N on Se's site in zinc-blende ZnSe in F-43m was studied in r2SCAN, where its defect's formation energy in mid-gap, under the growth that favours it equals 1.78 eV.